1. monoclinic GeSi4 (#12), (100) face, 11.3 Å film with H-terminated surfaces: HSE06@PBE theoretical lowest direct band-gap energy E_dir 1.811 eV